crystal, space group, case, method, remark, highest zone-center phonon frequency [cm⁻¹]
Cs2RbWCl6, "Fm-3m, cubic", -, r²SCAN, without LO-TO splitting, 328
SrCaAg2Ni2Si4, "C222, orthorhombic", -, HSE, without LO-TO splitting, 364
perovskite bismuth indate, "Pna21, orthorhombic", +2.4% (001) biaxial strain, r²SCAN, without LO-TO splitting, 575
ZrTiNi2Cu2In2, P-4m2, on the lattice of ZrTiPd2Cu2In2, r²SCAN, without LO-TO splitting, 198
Sn2Ge9Si, "P3m1, trigonal", -, SevenNet-0 (machine-learned potential), without LO-TO splitting, 321
ZrPtCu2, "P4/mmm, tetragonal", -, GGA-PBEsol, without LO-TO splitting, 210
NH4At, Imm2, +1% biaxial strain in the (001) plane, GGA-PBEsol, without LO-TO splitting, 3266
ScTiPt4Al2, "P4/mmm, tetragonal", -, GGA-PBEsol, without LO-TO splitting, 306
VCr2, "Fd-3m, cubic", -, WC, without LO-TO splitting, 478
InGa6P5As2, "R3m, rhombohedral", -0.75% axial strain in the [11-20] direction, GGA-PBEsol, without LO-TO splitting, 375
YAuP, P-6m2, -, HISS, without LO-TO splitting, 315
Rb4BeP2, "R-3m, rhombohedral", -, PET-MAD-S 1.6 (machine-learned potential), without LO-TO splitting, 850